Relaxed structures from a DFT study of Sc on C's site in SiC (P63mc); 4H polytype, hexagonal (h) C site, Sc relaxed off the site, like an interstitial beside a vacancy

They can include metastable forms, forms that only their symmetry keeps from distorting, and reference structures, such as a clean host or a free molecule. Many lattices were held, and may come from another functional.

A supercell with the defect (35 C, 1 Sc and 36 Si atoms, charge +3, net moment 2 μB), relaxed in r2SCAN:
72
Lattice="9.228 0 0 4.614 7.9917 0 0 0 10.0714" pbc="T T T"
Si 6.165 5.334 0.013
C 1.698 2.755 1.764
C 0.022 0.019 1.874
C 3.092 0.004 1.888
C 6.177 0.013 1.908
C 4.598 2.694 1.857
C 7.719 2.671 1.875
C 3.096 5.296 1.857
C 6.164 5.333 1.899
C 9.241 5.338 1.888
Si 9.428 1.89 2.008
Si 6.069 1.823 2.425
Si 12.303 7.006 2.424
Si 3.105 1.768 2.506
Si 4.631 4.448 2.519
Si 7.708 4.467 2.523
Si 10.774 4.467 2.506
Si 6.185 7.104 2.522
Si 9.234 7.106 2.528
Sc 8.064 1.101 3.7
C 3.031 1.761 4.39
C 6.13 1.802 4.424
C 4.604 4.432 4.405
C 10.731 4.408 4.388
C 7.685 4.501 4.415
C 6.203 7.067 4.414
C 9.232 7.105 4.413
C 12.315 7.069 4.426
Si 10.675 2.611 5.003
Si 4.558 2.671 5.046
Si 3.054 5.272 5.045
Si 6.132 5.315 5.056
Si 9.236 5.34 5.05
Si 7.705 7.991 5.051
Si 10.711 7.959 5.103
Si 7.53 2.892 5.237
Si 4.731 7.732 5.238
C 10.725 2.639 6.897
C 4.602 2.653 6.916
C 6.143 5.321 6.934
C 9.225 5.33 6.925
C 12.29 5.321 6.916
C 7.691 7.986 6.926
C 10.763 7.989 6.947
C 7.665 2.683 7.021
C 4.619 7.959 7.021
Si 3.06 3.541 7.503
Si 1.555 0.882 7.567
Si 4.603 0.885 7.566
Si 7.678 0.88 7.573
Si 6.107 3.566 7.596
Si 9.233 3.568 7.567
Si 4.605 6.167 7.595
Si 7.688 6.213 7.563
Si 10.759 6.206 7.566
C 1.557 0.895 9.447
C 3.109 3.569 9.377
C 9.245 3.563 9.447
C 4.622 0.891 9.455
C 7.697 0.891 9.452
C 6.145 3.564 9.467
C 4.622 6.202 9.467
C 7.694 6.216 9.451
C 10.774 6.22 9.455
Si 1.601 2.698 9.956
Si 4.61 2.67 10.037
Si 7.689 2.677 10.017
Si 3.08 5.319 10.037
Si 4.626 7.982 10.016
Si 6.16 0.003 10.058
Si 9.232 5.34 10.068
Si 7.704 7.987 10.068

A supercell with the defect (127 C, 1 Sc and 128 Si atoms, charge +3, net moment 2 μB), relaxed in r2SCAN:
256
Lattice="12.304 0 0 6.152 10.6556 0 0 0 20.1428" pbc="T T T"
C 1.699 2.757 1.755
C 0.019 0.016 1.867
C 3.088 0.004 1.877
C 6.166 0.007 1.886
C 9.252 0.014 1.906
C 4.636 2.672 1.872
C 7.659 2.698 1.859
C 10.79 2.672 1.868
C 3.095 5.343 1.872
C 6.157 5.33 1.877
C 9.234 5.33 1.883
C 12.313 5.336 1.877
C 4.629 7.947 1.859
C 7.695 7.996 1.883
C 10.774 7.996 1.885
C 13.855 8 1.886
Si 12.504 1.891 1.999
Si 9.135 1.826 2.426
Si 16.915 9.661 2.425
Si 3.125 1.773 2.495
Si 6.144 1.778 2.514
Si 4.622 4.444 2.511
Si 7.688 4.466 2.515
Si 10.778 4.475 2.516
Si 13.864 4.484 2.495
Si 6.174 7.088 2.515
Si 9.24 7.111 2.516
Si 12.312 7.117 2.516
Si 15.378 7.096 2.514
Si 7.726 9.76 2.516
Si 10.781 9.768 2.516
Si 13.839 9.766 2.525
Sc 11.144 1.105 3.699
C 3.034 1.76 4.387
C 6.136 1.777 4.409
C 9.21 1.806 4.433
C 4.6 4.433 4.405
C 7.682 4.448 4.41
C 13.807 4.414 4.387
C 10.746 4.52 4.415
C 6.154 7.093 4.41
C 9.235 7.108 4.41
C 12.31 7.115 4.41
C 15.373 7.09 4.409
C 7.748 9.711 4.415
C 16.935 9.736 4.433
C 10.777 9.768 4.41
C 13.839 9.767 4.416
Si 13.769 2.624 5.018
Si 4.583 2.665 5.042
Si 3.061 5.301 5.041
Si 6.133 5.317 5.047
Si 12.31 5.355 5.048
Si 10.771 7.995 5.047
Si 9.253 10.648 5.048
Si 6.144 0.003 5.05
Si 7.64 2.69 5.064
Si 9.193 5.367 5.055
Si 4.61 7.935 5.063
Si 7.706 7.942 5.055
Si 13.84 7.983 5.05
Si 15.32 10.621 5.111
Si 10.606 2.908 5.243
Si 6.281 10.391 5.243
C 13.798 2.639 6.911
C 4.591 2.654 6.919
C 7.673 2.663 6.938
C 6.138 5.32 6.927
C 9.214 5.328 6.934
C 12.295 5.326 6.927
C 15.36 5.313 6.919
C 4.605 7.977 6.938
C 7.683 7.979 6.934
C 10.761 7.989 6.926
C 13.837 7.989 6.927
C 9.222 10.649 6.927
C 12.299 10.653 6.927
C 10.736 2.685 7.026
C 6.155 10.62 7.026
C 15.373 10.651 6.954
Si 1.55 0.882 7.598
Si 4.606 0.881 7.568
Si 7.668 0.888 7.584
Si 10.75 0.879 7.601
Si 3.052 3.538 7.553
Si 6.124 3.547 7.57
Si 9.176 3.574 7.621
Si 12.304 3.566 7.598
Si 4.595 6.193 7.57
Si 7.674 6.206 7.578
Si 10.757 6.217 7.572
Si 13.833 6.213 7.569
Si 6.145 8.823 7.621
Si 9.225 8.871 7.572
Si 12.297 8.875 7.568
Si 15.369 8.861 7.584
C 3.06 3.542 9.442
C 1.535 0.883 9.468
C 4.607 0.881 9.451
C 7.682 0.885 9.46
C 10.759 0.883 9.468
C 6.137 3.545 9.453
C 9.208 3.554 9.483
C 12.299 3.551 9.469
C 4.601 6.206 9.453
C 7.679 6.209 9.459
C 10.757 6.211 9.455
C 13.833 6.212 9.451
C 6.144 8.86 9.483
C 9.22 8.873 9.455
C 12.297 8.875 9.452
C 15.374 8.874 9.46
Si 4.602 2.658 10.078
Si 7.672 2.66 10.095
Si 10.758 2.665 10.094
Si 13.837 2.661 10.092
Si 6.142 5.322 10.084
Si 9.22 5.333 10.096
Si 12.298 5.33 10.088
Si 15.369 5.32 10.078
Si 7.69 7.982 10.095
Si 10.762 7.989 10.083
Si 13.834 7.987 10.084
Si 16.906 7.978 10.095
Si 6.149 10.648 10.094
Si 9.227 10.649 10.088
Si 12.296 10.65 10.084
Si 15.371 10.65 10.091
C 1.536 2.663 11.967
C 4.61 2.662 11.959
C 7.685 2.663 11.969
C 10.763 2.664 11.969
C 6.149 5.326 11.963
C 9.226 5.33 11.971
C 12.302 5.329 11.966
C 15.376 5.325 11.959
C 7.691 7.989 11.97
C 10.765 7.991 11.963
C 13.839 7.991 11.963
C 16.914 7.988 11.969
C 6.151 10.653 11.969
C 9.228 10.653 11.965
C 12.302 10.654 11.963
C 15.378 10.654 11.967
Si 3.076 1.775 12.592
Si 6.149 1.774 12.592
Si 9.226 1.776 12.595
Si 12.304 1.776 12.595
Si 4.612 4.439 12.589
Si 7.689 4.441 12.595
Si 10.766 4.443 12.596
Si 13.841 4.441 12.592
Si 6.152 7.102 12.595
Si 9.231 7.106 12.599
Si 12.304 7.106 12.594
Si 15.377 7.103 12.592
Si 7.692 9.767 12.596
Si 10.768 9.767 12.594
Si 13.84 9.767 12.594
Si 16.917 9.766 12.595
C 3.083 1.778 14.481
C 6.159 1.777 14.481
C 9.233 1.779 14.484
C 12.31 1.78 14.484
C 4.619 4.443 14.479
C 7.696 4.444 14.485
C 10.772 4.445 14.485
C 13.847 4.445 14.481
C 6.158 7.108 14.485
C 9.235 7.109 14.488
C 12.31 7.11 14.485
C 15.384 7.11 14.48
C 7.697 9.771 14.485
C 10.773 9.77 14.485
C 13.847 9.771 14.484
C 16.923 9.771 14.484
Si 0.006 0.002 15.095
Si 3.084 0.002 15.097
Si 6.158 0.003 15.101
Si 9.232 0.002 15.098
Si 1.545 2.668 15.092
Si 4.622 2.665 15.091
Si 7.694 2.666 15.098
Si 10.77 2.668 15.095
Si 3.081 5.335 15.091
Si 6.157 5.331 15.097
Si 9.233 5.332 15.1
Si 12.309 5.334 15.097
Si 4.618 7.995 15.098
Si 7.696 7.994 15.1
Si 10.772 7.996 15.104
Si 13.847 7.996 15.101
C 0.009 0.004 16.988
C 3.088 0.002 16.988
C 6.162 0.004 16.994
C 9.235 0.004 16.991
C 1.552 2.672 16.985
C 4.63 2.665 16.977
C 7.699 2.667 16.99
C 10.774 2.67 16.988
C 3.085 5.341 16.977
C 6.161 5.333 16.987
C 9.236 5.335 16.991
C 12.312 5.337 16.988
C 4.621 7.998 16.99
C 7.7 7.995 16.991
C 10.775 7.997 16.994
C 13.85 7.998 16.994
Si 1.552 0.89 17.59
Si 4.624 0.892 17.609
Si 7.697 0.891 17.61
Si 10.772 0.891 17.594
Si 3.103 3.567 17.576
Si 6.16 3.558 17.601
Si 9.233 3.56 17.599
Si 12.313 3.563 17.59
Si 4.623 6.219 17.601
Si 7.697 6.22 17.611
Si 10.773 6.222 17.612
Si 13.851 6.222 17.609
Si 6.162 8.879 17.599
Si 9.237 8.882 17.612
Si 12.311 8.884 17.616
Si 15.386 8.884 17.61
C 1.556 0.897 19.496
C 4.626 0.893 19.512
C 7.7 0.893 19.519
C 10.775 0.893 19.504
C 3.128 3.581 19.461
C 6.162 3.561 19.501
C 9.231 3.563 19.506
C 12.321 3.562 19.496
C 4.627 6.218 19.501
C 7.698 6.22 19.514
C 10.773 6.221 19.514
C 13.853 6.222 19.512
C 6.164 8.875 19.506
C 9.236 8.882 19.514
C 12.312 8.884 19.518
C 15.39 8.885 19.519
Si 1.61 2.705 20.006
Si 3.095 -0.001 20.121
Si 6.161 0.002 20.131
Si 9.238 0.006 20.112
Si 4.636 2.67 20.116
Si 7.688 2.677 20.099
Si 10.768 2.679 20.064
Si 3.093 5.343 20.116
Si 6.162 5.333 20.123
Si 9.236 5.341 20.127
Si 12.313 5.344 20.121
Si 4.624 7.982 20.099
Si 7.705 7.992 20.127
Si 10.776 7.997 20.131
Si 13.848 7.998 20.131
Si 6.167 10.649 20.064

A supercell with the defect (35 C, 1 Sc and 36 Si atoms, charge +3, net moment 2 μB), relaxed in HSE06 with r2SCAN's correction to the forces for the k-mesh:
72
Lattice="9.2062 0 0 4.6031 7.9728 0 0 0 10.0483" pbc="T T T"
Si 6.151 5.322 0.013
C 1.7 2.753 1.757
C 0.023 0.024 1.873
C 3.088 0.006 1.883
C 6.168 0.017 1.906
C 4.588 2.692 1.851
C 7.705 2.665 1.874
C 3.091 5.284 1.851
C 6.153 5.323 1.895
C 9.222 5.328 1.883
Si 9.414 1.892 2
Si 6.058 1.826 2.418
Si 12.281 6.992 2.418
Si 3.103 1.768 2.5
Si 4.626 4.443 2.512
Si 7.696 4.46 2.517
Si 10.754 4.461 2.5
Si 6.176 7.093 2.517
Si 9.219 7.095 2.522
Sc 8.048 1.104 3.683
C 3.03 1.765 4.379
C 6.127 1.807 4.411
C 4.602 4.431 4.394
C 10.714 4.404 4.378
C 7.676 4.499 4.405
C 6.197 7.059 4.404
C 9.22 7.098 4.402
C 12.297 7.064 4.413
Si 3.09 0.005 5.038
Si 10.65 2.607 4.988
Si 4.552 2.671 5.032
Si 3.053 5.267 5.032
Si 6.123 5.309 5.044
Si 9.22 5.334 5.038
Si 10.693 7.947 5.09
Si 7.517 2.891 5.225
Si 4.726 7.723 5.226
C 6.138 0 6.931
C 4.596 2.648 6.898
C 10.7 2.634 6.877
C 6.132 5.311 6.917
C 9.207 5.32 6.91
C 12.264 5.312 6.898
C 7.676 7.97 6.91
C 7.65 2.679 7.007
C 4.611 7.943 7.006
Si 4.594 0.883 7.549
Si 3.053 3.533 7.481
Si 7.67 6.199 7.545
Si 10.735 6.193 7.549
Si 1.552 0.88 7.55
Si 7.661 0.879 7.556
Si 6.093 3.558 7.579
Si 9.211 3.56 7.55
Si 4.594 6.153 7.579
C 3.099 3.559 9.35
C 1.549 0.891 9.427
C 4.608 0.886 9.433
C 7.675 0.886 9.432
C 6.127 3.553 9.447
C 9.22 3.552 9.427
C 4.608 6.184 9.446
C 7.672 6.199 9.429
C 10.745 6.203 9.434
Si 1.599 2.694 9.93
Si 6.145 0.004 10.037
Si 4.598 2.665 10.013
Si 7.67 2.671 9.994
Si 3.072 5.307 10.013
Si 9.21 5.329 10.045
Si 4.614 7.964 9.993
Si 7.685 7.969 10.045

A supercell with the defect (35 C, 1 Sc and 36 Si atoms, charge +3, net moment 2 μB), relaxed in PBEsol with r2SCAN's correction to the forces for the k-mesh:
72
Lattice="9.2371 0 0 4.6185 7.9995 0 0 0 10.0796" pbc="T T T"
Si 6.172 5.341 0.013
C 1.71 2.764 1.764
C 0.023 0.023 1.882
C 3.099 0.006 1.889
C 6.19 0.018 1.915
C 4.601 2.703 1.855
C 7.73 2.674 1.883
C 3.102 5.298 1.855
C 6.174 5.342 1.901
C 9.253 5.347 1.888
Si 9.444 1.897 2.002
Si 6.077 1.833 2.425
Si 12.323 7.013 2.424
Si 3.114 1.773 2.511
Si 4.643 4.459 2.521
Si 7.722 4.476 2.527
Si 10.789 4.477 2.51
Si 6.197 7.116 2.527
Si 9.25 7.119 2.531
Sc 8.057 1.098 3.682
C 3.039 1.772 4.395
C 6.147 1.814 4.423
C 4.618 4.446 4.408
C 10.75 4.417 4.393
C 7.704 4.516 4.418
C 6.221 7.084 4.417
C 9.252 7.123 4.417
C 12.339 7.087 4.425
Si 10.673 2.608 4.997
Si 4.568 2.68 5.048
Si 3.064 5.284 5.048
Si 3.101 0.006 5.055
Si 6.143 5.326 5.062
Si 9.252 5.353 5.055
Si 10.732 7.976 5.105
Si 7.553 2.895 5.237
Si 4.742 7.762 5.238
C 10.734 2.642 6.896
C 4.611 2.657 6.92
C 6.153 5.329 6.94
C 9.238 5.338 6.932
C 12.305 5.33 6.92
C 7.703 7.997 6.933
C 6.16 0.001 6.954
C 7.677 2.687 7.031
C 4.626 7.97 7.031
Si 3.061 3.543 7.5
Si 1.558 0.883 7.574
Si 4.61 0.886 7.573
Si 7.688 0.882 7.581
Si 6.114 3.57 7.601
Si 9.242 3.572 7.574
Si 4.61 6.173 7.6
Si 7.696 6.22 7.569
Si 10.771 6.214 7.573
C 3.109 3.571 9.376
C 1.555 0.893 9.457
C 4.624 0.889 9.464
C 7.701 0.89 9.464
C 6.148 3.566 9.477
C 9.251 3.565 9.457
C 4.624 6.205 9.476
C 7.698 6.22 9.458
C 10.781 6.225 9.464
Si 1.602 2.702 9.961
Si 4.613 2.674 10.042
Si 7.697 2.68 10.028
Si 3.082 5.324 10.042
Si 4.63 7.992 10.027
Si 6.167 0.005 10.07
Si 9.241 5.347 10.077
Si 7.711 7.995 10.077
